TM run on ScBN2 (space group R3m) finished: volume = 9.9 Å^3/atom
PET-OMat-S (machine-learned potential) run on TaNbNi4Al6 (space group I4/mmm) finished: volume = 13.6 Å^3/atom
PBEsol run on Be2SnGeP4 (space group I-4), -1% biaxial strain in the (001) plane finished: volume = 18.2 Å^3/atom
MS2 run on MgPt2Ga (space group P4/mmm) finished: volume = 14.8 Å^3/atom